DFT results

SiTe (No. 164), 2D form, 1 layer thick
functional: r²SCAN
density of electronic states g(E) within roughly 0.2 eV on either side of the Fermi level: 0.094 states/eV per atom

Li8N2Te (No. 109), chlorine at the tellurium position (Cl_Te), on 1 of 4 sublattice sites
functional: r²SCAN
total magnetization of the cell: 1 μ_B
largest atomic spin magnetic moment: 0.051 μ_B

yttrium gold silicide (YAuSi) (No. 187), neutral silicon antisite on the gold site (Si_Au), 36-atom simulation cell, with respect to the elemental phases
functional: PET-OMAD-S (machine-learned potential)
energy of formation: 0.33 eV

SrSb2 (P21/m), (110) surface, 6.4 Å film
functional: optB88-vdW
remark: doubtful: it includes the strain energy of another functional's geometry
γ_surf: 0.58 J m⁻²

Sr3YPt8 (Cm), neutral Pt vacancy (site 4 of 4), 36-atom cell
functional: r2SCAN+SOC
density of electronic states g(E) within roughly 0.4 eV on either side of the Fermi level: 0.562 states/eV per atom

Zr3Ta2WC6 (P1), neutral Zr vacancy (site 2 of 3), 36-atom cell, from the pure elements
functional: WC
remark: doubtful: it includes the strain energy of another functional's geometry
energy of formation: 6.18 eV

Ta-Fe-Sn compound Ta2Fe3Sn (No. 194), neutral vacant tantalum site (Va_Ta), 36-atom simulation cell, with respect to the elemental phases
functional: r²SCAN
energy of formation: 2.87 eV

Rh-Co-Ni compound Rh2Co5Ni (No. 160), (11-20) facet, film thickness 3.8 Å
functional: r²SCAN
magnetization M: 1.60 μB per atom

Hf6VBi2 (P31m)
functional: PBEsol
density of electronic states g(E) within roughly 0.4 eV on either side of the Fermi level: 0.765 states/eV per atom

cesium vanadium fluoride (Cs2VF6) (No. 225), iron at the vanadium position (Fe_V), on 1 of 4 sublattice sites
functional: PBEsol
total magnetization of the cell: 7 μ_B
largest atomic spin magnetic moment: 4.016 μ_B

Mg-Pt-In compound MgPtIn (No. 107), (100) facet, film thickness 15.6 Å
functional: BEEF-vdW
work function φ: 4.11 eV

YZr4N4 (I4/m), (001) surface, 9.1 Å film
functional: HSE06
density of electronic states g(E) within roughly 0.2 eV on either side of the Fermi level: 0.410 states/eV per atom

alpha-LiN3
functional: r²SCAN
formation energy per atom: -0.16 eV per atom
experiment: formation enthalpy = 2.6 kcal/mol (298 K)

La3GeS2(11-20) (No. 164), film thickness 6.4 Å
functional: PBEsol
density of electronic states g(E) within roughly 0.2 eV on either side of the Fermi level: 0.923 states/eV per atom

Ti4C3O (No. 166)
functional: PBEsol
volume: 9.9 Å^3/atom

In4As3Sb (Pmm2), Sn substituting for As (site 2 of 2), 1 in 12
functional: r²SCAN
lattice parameter a: 4.428 Å
unit-cell edge length b: 8.823 Å
unit cell dimension c: 6.263 Å
average distance from the dopant site to its 4 nearest neighbors: 2.767 Å
relative variation of the volume per atom: 1.450 %

Au-Ni-Bi compound AuNiBi (No. 216), neutral gold antisite on the bismuth site (Au_Bi), 24-atom simulation cell, with respect to the elemental phases
functional: PET-MAD-S 1.6 (machine-learned potential)
energy of formation: 0.88 eV

BaRhTeO6, slab model of the (11-20) surface, ~8 Å thick, indexed on the ordered crystal's axes
functional: PBEsol+DMFT
largest local d moment surviving at long times in the paramagnet: 0.480 μ_B
largest instantaneous d-electron local moment: 1.331 μ_B

AsNbO4 (No. 7), neutral vacant oxygen site (Va_O) (site 1 of 4), 24-atom supercell
functional: PBEsol
calculated energy separation between the highest filled and lowest empty states: 0.854 eV

Y-Pd-Au compound YPd3Au4 (No. 71)
functional: PET-OMat-S (machine-learned potential)
volume: 17.8 Å^3/atom

Ag-Al compound Ag8Al (No. 139), (001) facet, film thickness 8.1 Å
functional: HSE06
calculated VBM–CBM gap: 0.00 eV

gallium niobium oxide (GaNbO4) (No. 109), (110) facet, film thickness 7.0 Å
functional: PBEsol
γ_surf: 0.90 J m⁻²

ZnCoTe2O6 (No. 14)
functional: PBEsol+SOC
largest atomic spin magnetic moment: 2.541 μ_B
maximum magnitude of the site-projected orbital moment: 0.201 μ_B

rubidium thorium tin sulfide (Rb2ThSnS4) (No. 10)
functional: DD-PBE0
calculated max. energy gap near EF: 2.318 eV
calculated energy separation between the highest filled and lowest empty states: 2.318 eV

SrPdSn (P-62m)
functional: r²SCAN
volume: 24.5 Å^3/atom

Zr4S5SeTe2 (No. 6), bromine at the sulfur position (Br_S) (site 5 of 5), on 1 of 15 sublattice sites
functional: HSE06+D3(BJ)
density of electronic states g(E) within roughly 0.4 eV on either side of the Fermi level: 0.217 states/eV per atom

nickel aluminum germanide (Ni4AlGe) (No. 26), neutral vacant nickel site (Va_Ni) (next to 3 Al, 2 Ge and 8 Ni), 24-atom supercell
functional: PBEsol
density of electronic states g(E) within roughly 0.4 eV on either side of the Fermi level: 0.535 states/eV per atom

MnSbSe2Br (Pnma), (010) surface, 7.9 Å film
functional: HISS
remark: not the ground state
electron affinity: 3.84 eV

La-In compound La4In3 (No. 148), (11-20) facet, film thickness 14.6 Å
functional: HSEsol
work function φ: 2.73 eV

Mg-Ir-Zn compound MgIrZn, slab model of the (110) surface, ≈9 Å thick, Mg → Cd substitution at the outermost Mg sites
functional: WC
work function φ: 4.68 eV

Y-Zr-Ir compound Y3ZrIr8 (No. 8), neutral vacant iridium site (Va_Ir) (site 2 of 4), 36-atom supercell
functional: r²SCAN
average outward breathing displacement of the defect's nearest neighbours: -0.021 Å
max. displacement of host atoms: 0.149 Å

cobalt nickel silicide (CoNiSi) (No. 62), (110) facet, film thickness 4.4 Å
functional: PBEsol+SOC
work function φ: 4.88 eV